First-principles data

- PtSi2 (Pnnm): r2SCAN average phonon frequency of the Pt atoms 122 cm^-1, average phonon frequency of the Si atoms 298 cm^-1
- Ca(PF6)F (P-1): r2SCAN average phonon frequency of the Ca atoms 205 cm^-1, average phonon frequency of the P atoms 627 cm^-1, average phonon frequency of the F atoms 377 cm^-1
- Y3In5O12 (Ia-3d): r2SCAN average phonon frequency of the Y atoms 157 cm^-1, average phonon frequency of the In atoms 175 cm^-1, average phonon frequency of the O atoms 409 cm^-1
- CaSi2B2O8 (P-1): r2SCAN average phonon frequency of the Ca atoms 183 cm^-1, average phonon frequency of the Si atoms 514 cm^-1, average phonon frequency of the B atoms 820 cm^-1, average phonon frequency of the O atoms 585 cm^-1
- calcium vanadium nitride Ca3VN3 (Cmcm): r2SCAN average phonon frequency of the Ca atoms 210 cm^-1, average phonon frequency of the V atoms 334 cm^-1, average phonon frequency of the N atoms 429 cm^-1
- DyNi4Cd intermetallic (F-43m): r2SCAN average phonon frequency of the Dy atoms 119 cm^-1, average phonon frequency of the Ni atoms 184 cm^-1, average phonon frequency of the Cd atoms 119 cm^-1
- clinoenstatite (magnesium metasilicate): r2SCAN average phonon frequency of the Mg atoms 327 cm^-1, average phonon frequency of the Si atoms 592 cm^-1, average phonon frequency of the O atoms 527 cm^-1
- Cs4HF3 (Pm-3m): r2SCAN+rVV10 average phonon frequency of the Cs atoms 58 cm^-1, average phonon frequency of the H atoms 655 cm^-1, average phonon frequency of the F atoms 151 cm^-1
- Ca(H2PO4)2·H2O (P-1): r2SCAN+rVV10 average phonon frequency of the Ca atoms 217 cm^-1, average phonon frequency of the H atoms 1636 cm^-1, average phonon frequency of the P atoms 634 cm^-1, average phonon frequency of the O atoms 489 cm^-1
- iridium germanide IrGe (Pnma): r2SCAN average phonon frequency of the Ir atoms 116 cm^-1, average phonon frequency of the Ge atoms 194 cm^-1
- KCdZn2(BO3)2F (P-31c): r2SCAN average phonon frequency of the K atoms 111 cm^-1, average phonon frequency of the Cd atoms 131 cm^-1, average phonon frequency of the Zn atoms 194 cm^-1, average phonon frequency of the B atoms 897 cm^-1, average phonon frequency of the O atoms 492 cm^-1, average phonon frequency of the F atoms 223 cm^-1
- BiScO3 (P21/c): r2SCAN average phonon frequency of the Bi atoms 104 cm^-1, average phonon frequency of the Sc atoms 275 cm^-1, average phonon frequency of the O atoms 385 cm^-1
- calcium copper manganese telluride CaCuMnTe3 (P2_1/m): r2SCAN+rVV10 average phonon frequency of the Ca atoms 141 cm^-1, average phonon frequency of the Cu atoms 119 cm^-1, average phonon frequency of the Mn atoms 139 cm^-1, average phonon frequency of the Te atoms 95 cm^-1
- AuSiP (R3m): r2SCAN average phonon frequency of the Au atoms 68 cm^-1, average phonon frequency of the Si atoms 361 cm^-1, average phonon frequency of the P atoms 346 cm^-1
- magnesium zinc telluride MgZnTe2 (P-4m2): r2SCAN+rVV10 average phonon frequency of the Mg atoms 236 cm^-1, average phonon frequency of the Zn atoms 132 cm^-1, average phonon frequency of the Te atoms 104 cm^-1
- NaP4N7 (C2/c): r2SCAN average phonon frequency of the Na atoms 169 cm^-1, average phonon frequency of the P atoms 586 cm^-1, average phonon frequency of the N atoms 670 cm^-1